| Formula | System | Functional | Remark | Result |
|---|---|---|---|---|
| F at the Σ9 (221)[1-10] symmetric tilt grain boundary in fcc Cu | substituting on the most compressed Cu site, one solute atom per 0.77 nm² | r²SCAN | this method missed its lab check | impurity segregation energy with respect to the substitutional position in bulk Cu (negative = attractive) -0.03 eV |
| Zr at the coincidence interface of Cu(111) with N-terminated TiN(111) | one solute atom per 0.66 nm², matched at 4:3 surface cells, rotated by 30°, TiN strained by -2.4% and -2.4% | GGA-PBEsol | not checked against measurements; an idealized interface, with no sites tried inside the TiN; the two sides sheared, so it depends on the coverage | lowest segregation energy, referenced to a substitutional site in bulk Cu (negative values favour segregation) -2.76 eV |
| Cl at the coincidence interface of Cu(111) with Si-terminated 3C-SiC(111) | substituting on the most open Cu site, one solute atom per 0.72 nm², matched at 13:9 surface cells, rotated by 13.9°, SiC strained by -1.4% and -1.4% | r²SCAN | not checked against measurements; an idealized interface, with no sites tried inside the SiC | impurity segregation energy with respect to the substitutional position in bulk Cu (negative = attractive) -0.12 eV |
| Sb at the Cu(111)/β-Si₃N₄(0001) coincidence interface | Γ = 1/0.50 atoms/nm², 9:1 interface supercell, twisted by 0°, Si₃N₄ lattice strained -0.3% and -0.3% | RPBE | not checked against measurements; an idealized interface, with no sites tried inside the Si3N4 | lowest segregation energy, referenced to a substitutional site in bulk Cu (negative values favour segregation) -0.59 eV |
| Bi at the Cu/SiO₂ coincidence phase boundary, (111) plane of Cu against the O-terminated (0001) plane of α-quartz SiO₂ | on the most open Cu position, 1 solute per 0.66 nm², 4:1 surface-cell ratio, 0° in-plane rotation, SiO₂ under 2.8% and 2.8% strain | r²SCAN | not checked against measurements; an idealized interface, with no sites tried inside the SiO2; the solute relaxes over 1 Å off that site | impurity segregation energy with respect to the substitutional position in bulk Cu (negative = attractive) -1.08 eV |
| silver at the coincidence interface joining Cu(111) to bcc Ta(110) | 1 solute per 0.78 nm², 14:10 surface unit cell match, twist angle 10.2°, Ta strain 3.1% and -2.7% | GGA-PBEsol | not checked against measurements; an idealized interface, with no sites tried inside the Ta | lowest segregation energy, referenced to a substitutional site in bulk Cu (negative values favour segregation) -0.18 eV |
| sulfur segregated at the Cu(111)∥N-terminated wz-AlN(0001̄) coincidence interface | solute in place of Cu, 3.0 Å away from the interface plane, areal density one solute per 0.72 nm², 13:9 cell matching, rotation angle 13.9°, AlN in-plane strains of -2.2% and -2.2% | r²SCAN | not checked against measurements; an idealized interface, with no sites tried inside the AlN | impurity segregation energy with respect to the substitutional position in bulk Cu (negative = attractive) -0.61 eV |
| fluorine at the coincidence-lattice interface of copper (111) with the tantalum-terminated (0001) face of WC-type TaN | on the most open Cu position, 1 solute per 0.66 nm², 4:3 surface-cell ratio, 30° in-plane rotation, TaN under -0.6% and -0.6% strain | r²SCAN | not checked against measurements; an idealized interface, with no sites tried inside the TaN; the two sides sheared, so it depends on the coverage | impurity segregation energy with respect to the substitutional position in bulk Cu (negative = attractive) -0.78 eV |
| Zr at the Cu(111)/Ru(0001) coincidence interface | 1 solute per 0.72 nm², 13:12 surface unit cell match, twist angle 16.1°, Ru strain -2.7% and -2.7% | GGA-PBEsol | not checked against measurements; an idealized interface, with no sites tried inside the Ru | lowest segregation energy, referenced to a substitutional site in bulk Cu (negative values favour segregation) -1.09 eV |